Hf5Al2C3 [R-3m] by PBEsol => formation energy -0.82 eV/atom